Calculated properties

r²SCAN predicts that the (0001) face of ilmenite ZnSnO$_3$ has a surface energy σ of 0.6 J m-2. r²SCAN predicts that the (001) face of SrCa$_2$Ni$_3$Ir$_3$ (P2) (without spin polarization) has a surface energy σ of 1.3 J m-2. r²SCAN gives the (0001) surface of CsLuAu2Sb2 (P-3m1) a surface energy σ of 0.3 J m-2. r²SCAN+rVV10 gives the (2$\bar{1}$$\bar{1}$3) face of Li$_3$BiZn$_2$O$_6$ (P3$_1$12) (remark: may be polar) a surface energy σ of 1.1 J m-2. r²SCAN predicts that the (001) face of Tm$_2$RhGe$_2$ (C2/m) has a surface energy σ of 1.2 J m-2. r²SCAN gives the (01$\bar{1}$8) face of CaTa$_2$N$_2$ (R$\bar{3}$m) a surface energy σ of 1.7 J m-2. r²SCAN predicts that the (023) surface of KSn2I4Br (Cmcm) has a surface energy σ of 0.1 J m-2. r²SCAN+rVV10 predicts that the (102) face of Na$_3$O(N$_3$) (P4/mbm) has a surface energy σ of 0.5 J m-2. r²SCAN gives the (111) face of Au a surface energy σ of 0.9 J m-2. As measured, Au (Fm-3m) has a mean surface energy of 1.4 J/m² (solid-vapor). r²SCAN gives the (11-26) surface of PbHfO3 (R3c) a surface energy σ of 1.2 J m-2. r²SCAN gives the (011) surface of Sr3LaZnRuO8 (Amm2) (remark: may be polar) a surface energy σ of 1.1 J m-2. r²SCAN predicts that the (100) face of Ca$_2$HfO$_4$ (Pbca) has a surface energy σ of 1.1 J m-2.